compound, space group, case, method, remark, result
Zr2Nb, P4/nmm, -, r²SCAN, -, unit-cell parameter a 3.346 Å; c lattice constant 11.55 Å; crystal density 7.073 g/cm³; mean nearest-neighbour distance 2.986 Å; shortest interatomic contact 2.772 Å
Ag4Cu3Al, R3m, "(11-20) surface, 7.0 Å film", SevenNet-0 (machine-learned potential), -, γ_surf 0.95 J/m^2
Ta10CuPd, P-1, -, r²SCAN, -, Pd–neighbour distance averaged over the 14 closest atoms 3.015 Å
Y2Sc2BiTe3, Cmmm, -, PET-MAD-S 1.6 (machine-learned potential), -, compression modulus 60 GPa
calcium metagermanate (CaGeO3), C2/c, "(001) face, 5.4 Å thick", MS0, doubtful: it includes the strain energy of another functional's geometry, γ_surf 0.87 J/m^2
Ti3Se2S3Te, P1, -, r²SCAN+D3(BJ), -, crystal density 4.485 g/cm³; mean nearest-neighbour distance 2.468 Å; unit-cell parameter a 6.061 Å; length of lattice vector b 6.063 Å; c lattice constant 6.112 Å; S–neighbour distance averaged over the 3 closest atoms 2.414 Å
NaHgPO4, Cmcm, "arsenic incorporated on the oxygen sublattice (As_{O}) (site 2 of 2), 1-in-16 replacement", GGA-PBEsol, -, net magnetic moment of the simulation cell (spin only) 1 Bohr magnetons; maximum local spin moment 0.382 Bohr magnetons
Hf3Zr2VN6, P4mm, -, PBEsol+DMFT, not the ground state, largest long-lived d-shell local moment in the paramagnetic state 2.131 Bohr magnetons; maximum instantaneous local moment of a d shell 2.503 Bohr magnetons